Computed values

We ran PBEsol on Ta3Ir2Co6Al [Cm] and found that its lattice constant a is 8.146 Å, its lattice constant b is 4.951 Å, its lattice constant c is 8.207 Å, its density is 13.98 g/cm³, its mean distance to the nearest neighbour is 2.406 Å and its β of the conventional cell is 110.2 °. When BaGdAuSi<sub>3</sub> [Fddd, #70] is calculated with PBE+U, the net moment is 1.3 μB/atom. We ran r²SCAN on ZrNiSi<sub>4</sub> [P2/c, #13] and found that its density of states within about 0.4 eV of the Fermi level is 0.269 states/eV per atom. We ran PBE on WSeS [P-6m2, #187] and found that its mean electron mass is 0.57 m_e.